Computed values

Crystal & Symmetry & System & Theory & Remark & Result \\
\hline
TaWC2 & Pmm2 & +2% biaxial strain in the (001) plane & rSCAN & - & DOS near E$_F$ (about ±0.2 eV) 0.616 states/eV per atom; average v$_F$ 3.737 10⁵ m/s \\
Ga8Se7S & P3m1 & at 1 GPa & PBE+D3(BJ) & - & a-axis length 3.738 angstrom; cell parameter along the c axis 31.01 angstrom; crystal density 5.056 g/cc; mean nearest-neighbor separation 2.445 angstrom; distance from gallium to the closest atom in its first coordination shell 2.390 angstrom; largest Ga–ligand distance in the first coordination shell 2.469 angstrom \\
rutile vanadium(IV) oxide & P4$_2$/mnm & +2% biaxial strain in the (001) plane, other dimensions held & MACE-MPA-0 (machine-learned potential) & doubtful: it relaxed to a cell whose proportions differ from the given one's by over 8% & strain energy per atom 9.801 meV per atom; average of the two in-plane principal stresses (tension taken as positive) 5.917 GPa \\
ErNi2Sb2 & P4/nmm & - & DFT (PBE) & - & formation enthalpy -0.52 eV/atom \\